{"compound": "Si–N bond-breaking reaction between HF and Si(OH)₃-NHSiF₃ (silicon nitride in the cluster approximation) under aqueous conditions", "system": "microsolvated by 3 extra waters, 1 mol/L etchant, associative route", "method": "LC-ωPBE-D3(BJ)/SMD//B3LYP-D4", "remark": "this method missed its lab check; ωB97M-V's Si-N barriers are far below those from measured etch rates", "activation free energy at 25 °C (largest rise from the reactants or any earlier minimum) [kJ mol⁻¹]": 59.4, "per-bond log10 TST rate (rate in s⁻¹) for 1 M etchant at T = 25 °C": 2.4}
{"compound": "wurtzite GaN", "space_group": "No. 186", "system": "B_{Ga}, charge 0, C3v symmetry, local vibrational mode: the 3rd highest of 4, 2-fold degenerate, in a phonon gap", "method": "DFT (r2SCAN)", "remark": "its lab check passed, but had no case like this", "harm. freq. [cm⁻¹]": 457, "ω_harm (defect B: ¹¹B → ¹⁰B) [cm⁻¹]": 461}